Simulation summary

SnPb4S4Se (Cm), v_S× center (site 1 of 4), 30-atom cell, chemical potentials of the pure elements
functional: PET-MAD-S 1.6 (machine-learned potential)
formation energy: 2.8 eV

Ge4Si3 (I-4m2), v_Ge× center (site 5 of 5), in the silicon-rich limit, using a cell of 70 atoms
functional: SevenNet-0 (machine-learned potential)
formation energy: 0.8 eV